Simulation summary

- AlN, complex of a Hf substitutional on Al and a Hf substitutional on Al, charge 0, spin 1, about Cs symmetry, nucleus: N with 3 Al at 1.84 to 1.88 Å and 1 Hf at 2.05 Å, 2.05 Å from the atom with the most spin, mean of 2 alike: DD-PBE0 on HSE06 geometries (remark: the ground state is unsure) ¹⁴N Fermi contact hyperfine constant 4.58 MHz, ¹⁴N anisotropic hyperfine constant b (A∥ = a + 2b) 0.98 MHz, ¹⁴N nuclear quadrupole coupling constant -1.08 MHz, spin-up minus spin-down electron count in the atom's Voronoi cell 0.065 electrons